DFT results

## tetragonal Ti2Pd2In (P42/mnm)
DFT (r2SCAN) results
principal component of the electric field gradient at the palladium site: -4.06 ×10²¹ V/m²
EFG asymmetry parameter η at the Pd site: 0.87
modulus of the palladium nuclear quadrupole coupling e²Qq/h: 64.8 MHz
highest zero-field quadrupole resonance frequency of the Pd nuclei: 17.5 MHz
principal component of the electric field gradient at the indium site: 10.5 ×10²¹ V/m²
EFG asymmetry parameter η at the In site: 0.00

## Tl3NpSn2S6 (C2/m)
r2SCAN+rVV10 results
principal component of the electric field gradient at the tin site: -0.63 ×10²¹ V/m²
EFG asymmetry parameter η at the Sn site: 0.61

## Sc4Ga3 (R-3)
DFT (r2SCAN) results
principal component of the electric field gradient at the gallium site: 3.49 ×10²¹ V/m²
EFG asymmetry parameter η at the Ga site: 0.80
modulus of the gallium nuclear quadrupole coupling e²Qq/h: 14.4 MHz
highest zero-field quadrupole resonance frequency of the Ga nuclei: 7.94 MHz

## monoclinic Cd2NpI8 (C2/m)
r2SCAN+rVV10 results
principal component of the electric field gradient at the cadmium site: -8.37 ×10²¹ V/m²
EFG asymmetry parameter η at the Cd site: 0.33